Calculated properties

When a Pb3S2Te(010) slab (C2/c) (film 19.5 angstroms in thickness) is calculated with LAK, the VBM depth below vacuum is 4.74 eV. When a hafnium germanate(100) slab (P-421m) (film 9.2 angstroms in thickness) is calculated with r2SCAN, the calculated smallest direct gap is 3.742 eV. When ordered Cs0.5K0.5ZnSb0.25P0.75 (Cm) is calculated with r2SCAN, the cell volume per atom is 28.1 Å³/atom. When an Ag dopant on a Ni site in TiNiAl5 (P4/mmm) (substituted fraction x = 1/4) is calculated with PBEsol, the electronic DOS in a window of about ±0.4 eV centered on the Fermi energy is 0.509 states/eV per atom. When the neutral O self-interstitial in SrSnGeO5 (C2/c) (relative to the pure elements, supercell of 32 atoms) is calculated with r2SCAN (remark: doubtful: it includes the strain energy of another functional's geometry), the E_form is 1.94 eV. We ran r2SCAN+SOC on a neutral Sc vacancy (site 5 of 5) in ordered Sc3Ga0.25Al0.75 (P4/mmm) (relative to the pure elements, supercell of 32 atoms) and found that its E_form is 1.54 eV. We ran rMS-RPBEl on Pt substituting for Ir in IrAl3 (P63/mmc) (5.56% Pt) and found that its electronic DOS in a window of about ±0.4 eV centered on the Fermi energy is 0.235 states/eV per atom. When LaNb2Al4 (I4/mmm) is calculated with HISS, the electronic DOS in a window of about ±0.4 eV centered on the Fermi energy is 0.546 states/eV per atom. When a Sc3Zn4Al2(001) slab (C2/m) (film 7.3 angstroms in thickness) is calculated with PET-OMAD-S (machine-learned potential), the surface formation energy is 1.33 J m⁻². We ran r2SCAN on a thin film exposing the (110) face of SrCa4Mg (~8 Å thick, indexed on the ordered crystal's axes, outermost Ca replaced by Ba) and found that its electronic DOS in a window of about ±0.2 eV centered on the Fermi energy is 1.443 states/eV per atom. We ran HISS+SOC on Ca4N2BrI (R-3m) and found that its calculated E_gap is 3.64 eV. When an ordered RuGe0.2Si0.8(110) slab (P4/mmm) (film 4.1 angstroms in thickness) is calculated with N12, the electronic DOS in a window of about ±0.2 eV centered on the Fermi energy is 0.746 states/eV per atom. When a Be dopant on an Al site (site 1 of 3) in MoAl5 (P6322) (substituted fraction x = 1/40) is calculated with r2SCAN+SOC (remark: doubtful: it includes the strain energy of another functional's geometry), the substitution energy E_sub is 0.89 eV. We ran r2SCAN on Mg3La3AuIn2 (P-62m) and found that its cell parameter a is 7.803 angstrom, its lattice constant c is 4.727 angstrom, its crystal density is 6.104 g/cm³, its mean nearest-neighbor separation is 3.061 angstrom and its shortest nearest-neighbor distance is 2.974 angstrom. When a TaIrAl(10-10) slab (P-62m) (film 19.3 angstroms in thickness) is calculated with HSE06, the electronic DOS in a window of about ±0.2 eV centered on the Fermi energy is 0.401 states/eV per atom. When the (010) surface of AgIn2Te3I (Cm) (11.1 Å film) is calculated with PBEsol, the electron affinity is 4.33 eV.